| compound | symmetry | case | theory | remark | surface energy γ [J m-2] |
|---|---|---|---|---|---|
| (10-11) Fe2Co3 surface | #166 | 6.4 Å film | LDA | not the ground state; doubtful: it includes the strain energy of another functional's geometry | 3.51 |
| (10-10) ScAl5N6 surface | #157 | 9.6 Å film | PBEsol | - | 2.29 |
| (11-20) In4NP3 surface | #156 | 10.0 Å film | r2SCAN+D3(BJ) | - | 0.61 |
| barium zincate (BaZnO2) | #62 | (100) surface, 6.0 Å film | PBEsol | - | 0.81 |
| (010) InGaAl3As5 surface | #8 | 8.1 Å film | r2SCAN | - | 0.74 |
| (001) NbVSi surface | #62 | 11.8 Å film | PBEsol | - | 3.02 |
| (110) Pt5Cu4 surface | #139 | 11.4 Å film | PBEsol | - | 2.06 |
| (001) Na3BrI2 surface | #71 | 13.3 Å film | r2SCAN | - | 0.21 |
| (010) CuAlSTe surface | #9 | 7.9 Å film | r2SCAN | - | 0.46 |
| (110) MoCoSi surface | #216 | 9.7 Å film | LDA | doubtful: it includes the strain energy of another functional's geometry | 2.37 |
| (010) VPd5 surface | #65 | 22.8 Å film | HISS | doubtful: it includes the strain energy of another functional's geometry | 1.22 |
| (11-20) BaLaZn2Si2 surface | #164 | 6.4 Å film | PBEsol | - | 1.15 |
| Al2Cu | P21/m | (010) surface, 9.7 Å film | BEEF-vdW | doubtful: it includes the strain energy of another functional's geometry | 1.06 |
| (110) Fe5Pt2PdNi2 surface | #123 | 5.6 Å film | r2SCAN | doubtful: it includes the strain energy of another functional's geometry | 2.19 |
| germanium dioxide (GeO2) | #12 | (001) surface, 15.1 Å film | rigid-ion Morse (force field) | - | 1.44 |
| (11-20) CsRbY2Se4 surface | #187 | 10.4 Å film | mBEEF | doubtful: it includes the strain energy of another functional's geometry | 0.49 |